Within RPBE at r2SCAN's lattice, a Ti–O defect pair (Ti_In–O_i) in cubic indium sesquioxide (charge state +1, C1 symmetry) is found to have a bond length O-O (at the defect) of 1.471 Å.